Calculated properties

With vdW-DF-cx, we obtain for the (100) facet of AgAl3 in Pmmn, orthorhombic (8.7 Å thick film) a theoretical band gap of 0.00 eV.

Calculations on In3Al2GaN5As in Cm, monoclinic with r2SCAN meta-GGA yield an average nearest-neighbor distance around Ga (CN = 3) of 2.065 Å and an average nearest-neighbor distance around Al (CN = 3) of 1.991 Å.

Calculations on the (010) surface of Ag2SiTe3 in P21/c (10.9 Å film) with DFT (PBEsol) yield an E_vac − E_VBM of 4.98 eV.

With WC, we obtain for vanadium aluminium carbide MAX phase an average DOS within approximately ±0.4 eV of the Fermi level of 0.547 states/eV per atom.

With DFT-LDA, we obtain for YNiAl4Ge2 in R-3m, rhombohedral an average DOS within approximately ±0.2 eV of the Fermi level of 0.209 states/eV per atom.

With HSE06 hybrid DFT, we obtain for the (101) surface of CaAu4Ag2 in I4/mmm (8.5 Å film) (remark: doubtful: it includes the strain energy of another functional's geometry) a surface energy per unit area of 0.82 J/m².

With r2SCAN meta-GGA, we obtain for LaNi3GaB in P-31m a unit cell dimension a of 5.353 Å and a c-axis lattice parameter of 6.603 Å.

Calculations on the (0001) facet of MnPt2Ni9 in P-3m1, trigonal (12.4 Å thick film) with r2SCAN meta-GGA yield an average DOS within approximately ±0.2 eV of the Fermi level of 0.694 states/eV per atom, a spin polarization near EF of -67.31 % and a highest spin magnetic moment among all atomic sites of 3.736 μ_B.